Simulation summary

r²SCAN run on ordered Cs0.25Rb0.75LuO2(01-12) (space group R-3m) finished: E_surf = 0.5 J/m^2
r²SCAN run on La8Ta7PO32(110) (space group P1) finished: E_surf = 0.9 J/m^2